| compound | symmetry | case | method | remark | result |
|---|---|---|---|---|---|
| Zn₃Cs₂S₄ | No. 72 | aluminum-on-zinc substitution (site 2 of 2), 1 in 12 | DFT (PBEsol) | - | substitution energy 1.0 eV |
| RhMg₂Ca | No. 62 | - | r2SCAN+SOC | doubtful: it includes the strain energy of another functional's geometry | formation energy -0.4 eV per atom |
| (100) ZnHg₂Te₃ surface | No. 119 | 11.2 Å film | DFT (r2SCAN) | - | surface energy 0.2 J/m² |
| Cd₂Sm | - | (101̄0)-oriented slab, about 9 Å thick, with Li for the outermost Cd | DFT (PBEsol) | - | density of states within about 0.2 eV of the Fermi level 3.710 states/eV per atom; spin polarisation near the Fermi level 80.61 %; largest spin moment on one atom 5.638 μB |
| (001) HgCs₂F₄ surface | No. 139 | 7.1 Å film | WC | - | ionization potential 4.7 eV |
| strontium iodide | No. 61 | - | HISS | - | theoretical smallest direct gap 5.274 eV |
| corundum-type gallium oxide | - | phosphorus-on-oxygen substitution, 1 in 24 | DFT (PBEsol) | - | net spin moment of the cell 1 μB; largest spin moment on one atom 0.331 μB |
| (110) CuPd₂Pt surface | No. 63 | 10.8 Å film | DFT (r2SCAN) | doubtful | density of states within about 0.2 eV of the Fermi level 1.294 states/eV per atom |
| beta-diniobium carbide | No. 162 | boron-on-carbon substitution (site 2 of 2), 1 in 9 | hybrid DFT (HSE06) | - | density of states within about 0.4 eV of the Fermi level 0.380 states/eV per atom |
| FeMnPtPd2Ni3 | Pm | - | DFT (r2SCAN) | - | density of states within about 0.4 eV of the Fermi level 0.728 states/eV per atom; spin polarisation near the Fermi level -56.92 %; shear modulus (Hill average) 79.37 GPa; Young's modulus (Hill average) 208.2 GPa; largest spin moment on one atom 3.883 μB; energy of mixing from FePt2Pd2Ni3 and FeMn2Pd2Ni3 in the P2/m structure 7.538 meV/atom |
| Al₅InP₄Sb₂ | No. 156 | neutral indium-on-phosphorus antisite defect (site 4 of 4), 48-atom cell, from the pure elements | DFT (r2SCAN) | - | formation energy 3.3 eV |
| L12 Rh₃Ta | - | lithium-on-rhodium substitution, 1 in 24 | r2SCAN+SOC | - | density of states within about 0.4 eV of the Fermi level 0.592 states/eV per atom |
| HfSTe | - | Ti substituting for Hf (12-fold site) in a sheet, 1 in 12 | DFT (r2SCAN) | - | theoretical gap between filled and empty levels 0.000 eV |
| fcc copper | - | substitutional manganese dopant, 3.7% Mn | DFT (r2SCAN) | - | density of states within about 0.4 eV of the Fermi level 0.283 states/eV per atom; spin polarisation near the Fermi level -7.19 %; net spin moment of the cell 4.636 μB; largest spin moment on one atom 3.983 μB |
| NiHf₂P | No. 11 | - | HISS | - | theoretical band gap 0.0 eV |
| WSi2C3 | I-4m2 | - | DFT (PBEsol) | - | formation energy 0.3 eV per atom |
| MgAg2SnTe4 | I-4 | Si substituting for Sn, 1 in 5 | hybrid DFT (HSE06) | - | substitution energy 0.4 eV |
| Bi₄SnLa₈Te₃ | No. 166 | antimony-on-bismuth substitution (site 1 of 2), 1 in 8 | r2SCAN+SOC | - | density of states within about 0.4 eV of the Fermi level 0.344 states/eV per atom |
| Ga3B2NP4 | R3m | - | DFT (r2SCAN) | - | formation energy -0.2 eV per atom |
| Pd₉Fe₂Mg | No. 123 | neutral missing palladium atom (site 1 of 4), 48-atom cell, from the pure elements | DFT (r2SCAN) | - | formation energy 1.5 eV |
| (101̄0) FeMg₂BaH₈ surface | No. 164 | 3.9 Å film | HSE06+BSE | - | binding energy of the lowest direct exciton 2.209 eV; energy of the lowest bright exciton 3.114 eV |
| rhombohedral lithium niobate | No. 161 | bismuth-on-lithium substitution, 1 in 8 | AM05 | doubtful: the moment doesn't fit the electron count, so bands are partly filled on this k-mesh | net spin moment of the cell 0.739 μB; largest spin moment on one atom 0.087 μB |
| (112̄0) HgCaI₂ surface | No. 166 | 6.6 Å film | HSEsol | - | theoretical band gap 4.1 eV |
| (100) VTaGe surface | No. 129 | 8.9 Å film | DFT (r2SCAN) | - | surface energy 2.6 J/m² |